First-principles data

N on O's site near the interface of amorphous Al2O3 on bixbyite In2O3(001) (0.1 Å into the bixbyite In2O3 from interface 1) was studied in HSE06 (remark: one site in one model; includes a wider rearrangement of the stack; this method missed its lab check), where its transition level above valence band of bixbyite In2O3 (+3/+2) equals 1.45 eV, its transition level above valence band of bixbyite In2O3 (+3/0) equals 1.52 eV and its transition level above valence band of bixbyite In2O3 (+2/0) equals 1.55 eV.